ordered Ga0.2In0.8P0.8As0.2 (No. 160)
functional: GFN1-xTB (tight binding)
Voigt–Reuss–Hill shear modulus: 24.20 GPa
Hill-averaged Young's modulus: 64.67 GPa
C11: 100.1 GPa
C12: 48.11 GPa
C13: 44.70 GPa
C33: 117.5 GPa

CuZn5O6 (No. 156)
functional: MACE-MPA-0 (machine-learned potential)
Voigt–Reuss–Hill shear modulus: 33.58 GPa
Hill-averaged Young's modulus: 92.71 GPa
C11: 181.9 GPa
C12: 115.0 GPa
C13: 95.49 GPa
C33: 187.3 GPa